Calculated properties

When Ca6Co3FeO12 [C2] is calculated with r2SCAN+U, the elastic modulus c11 is 259 GPa, the elastic modulus c12 is 84.0 GPa, the elastic modulus c13 is 112 GPa, the elastic modulus c22 is 245 GPa, the elastic modulus c23 is 85.1 GPa and the elastic modulus c33 is 243 GPa.
When Au1 Cu1 S3 Se1 [P21/m] is calculated with r2SCAN, the elastic modulus c46 is 7.4 GPa.
We ran r2SCAN on Na1 O12 P4 Sm1 [P21/c] and found that its elastic modulus c44 is 25.3 GPa, its elastic modulus c55 is 30.6 GPa, its elastic modulus c66 is 42.1 GPa, its elastic modulus c15 is 2.2 GPa, its elastic modulus c25 is -0.6 GPa and its elastic modulus c35 is 4.7 GPa.
When Ca2 Nb1 O6 W1 [P21/c] is calculated with r2SCAN+U, the elastic modulus c44 is 77.5 GPa, the elastic modulus c55 is 63.8 GPa, the elastic modulus c66 is 116 GPa, the elastic modulus c15 is 6.0 GPa, the elastic modulus c25 is 11.8 GPa and the elastic modulus c35 is -23.5 GPa.
When Al4 Co5 Ge1 [P4/mmm] is calculated with r2SCAN, the elastic modulus c11 is 281 GPa, the elastic modulus c12 is 139 GPa, the elastic modulus c13 is 116 GPa, the elastic modulus c33 is 344 GPa, the elastic modulus c44 is 122 GPa and the elastic modulus c66 is 141 GPa.
We ran r2SCAN on Ge2 Na6 S7 [C2/c] and found that its elastic modulus c11 is 35.4 GPa, its elastic modulus c12 is 17.1 GPa, its elastic modulus c13 is 21.0 GPa, its elastic modulus c22 is 50.6 GPa, its elastic modulus c23 is 16.9 GPa and its elastic modulus c33 is 41.4 GPa.
When K1 Li2 P1 Se4 [I-42m] is calculated with r2SCAN+rVV10, the elastic modulus c11 is 54.1 GPa, the elastic modulus c12 is 25.2 GPa, the elastic modulus c13 is 18.0 GPa, the elastic modulus c33 is 34.5 GPa, the elastic modulus c44 is 15.9 GPa and the elastic modulus c66 is 21.2 GPa.
When Cl1 O8 Pr3 Si2 [C2/c] is calculated with r2SCAN, the elastic modulus c11 is 158 GPa, the elastic modulus c12 is 75.4 GPa, the elastic modulus c13 is 92.3 GPa, the elastic modulus c22 is 194 GPa, the elastic modulus c23 is 81.0 GPa and the elastic modulus c33 is 203 GPa.